DFT results

Compound  System  Method  Shortest Pd–Si separation, defect charge 0 [angstrom]  off-center distance of the Pd dopant, charge state 0 [angstrom]  Shortest Pd–Si separation, defect charge -1 [angstrom]  off-center distance of the Pd dopant, charge state -1 [angstrom]
diamond cubic Si  substitutional Pd dopant  HSE06  2.32  0.26  2.32  0.20